## monoclinic ordered Hf₀.₆₂₅Ti₀.₃₇₅C (No. 8)
r2SCAN results
density of states N(E) averaged over approximately EF ± 0.4 eV: 0.138 states/eV per atom

## orthorhombic HfSr₂Te₄ (No. 55)
LDA results
remark: doubtful: it includes the strain energy of another functional's geometry
E_form: -1.31 eV atom⁻¹

## tetragonal BCuO₂ (No. 122), (110) facet, 6.1 Å film
HISS results
calculated electronic band gap: 4.30 eV

## orthorhombic As₄In₅N (No. 44), Hg_In center (next to 2 N), 1 in 15
r2SCAN results
substitution energy: 1.45 eV

## monoclinic InSSb (No. 12), 2D sheet, 2 layers
r²SCAN+D3(BJ) results
orientationally averaged effective hole mass (harmonic average): 1.020 m0

## orthorhombic C₂NiPu (No. 38), (010) facet, 4.5 Å film
rVV10 results
density of states N(E) averaged over approximately EF ± 0.2 eV: 1.685 states/eV per atom
spin polarisation near the Fermi level: 74.24 %
largest local magnetic moment (spin contribution): 4.709 Bohr magnetons

## rhombohedral Cu₂Ge₂Ni₃ (No. 166)
r²SCAN+rVV10 results
density of states N(E) averaged over approximately EF ± 0.4 eV: 0.434 states/eV per atom

## triclinic CHf₈N₅ (No. 1)
HSE06 results
remark: doubtful: the cells may differ in a second way, such as a distortion that only some of them made, so their differences needn't come from the stated change
density of states N(E) averaged over approximately EF ± 0.4 eV: 0.362 states/eV per atom

## rhombohedral Ca₂Ga₂LaZn₂ (No. 166), V_Zn[0] center, 28-atom cell, from the pure elements
r²SCAN+SOC results
remark: doubtful: it includes the strain energy of another functional's geometry
energy of formation: 1.39 eV

## tetragonal Al₂CoRu₂ (No. 139)
HISS results
density of states N(E) averaged over approximately EF ± 0.2 eV: 0.215 states/eV per atom
spin polarisation near the Fermi level: 16.08 %
largest local magnetic moment (spin contribution): 2.466 Bohr magnetons

## tetragonal Mg₂Pt₉Y (No. 123), Cu_Mg center, 1 in 4
AM05 results
remark: doubtful: it includes the strain energy of another functional's geometry
substitution energy: 2.06 eV

## Al3In2P2Sb3 (Imm2)
HSE12s results
remark: doubtful: it includes the strain energy of another functional's geometry
ΔH_mix relative to In₅P₂Sb₃ (Imm2) and Al₅P₂Sb₃ (Imm2): -8.587 meV atom⁻¹

## rhombohedral Ge₆Se₈Sn (No. 148), 2D sheet, 2 layers
rVV10 results
VBM depth below vacuum: 5.54 eV

## cubic O₆RuSr₂Ti (No. 225)
r2SCAN results
lattice constant a: 7.831 Å
ρ: 5.811 g/cm^3
avg. NN distance rNN: 2.113 Å
mean separation ⟨d⟩ between strontium and its 12 closest neighbors: 2.769 Å

## RhNi3 (Pm-3m), (111) surface, 4.1 Å film
vdW-DF-cx results
density of states N(E) averaged over approximately EF ± 0.2 eV: 1.627 states/eV per atom
spin polarisation near the Fermi level: -60.79 %
largest local magnetic moment (spin contribution): 0.887 Bohr magnetons

## Zn3N2 (Ia-3), S substituting for N (site 2 of 2), 1 in 16
HSE06 results
remark: doubtful: it includes the strain energy of another functional's geometry
substitution energy: 0.00 eV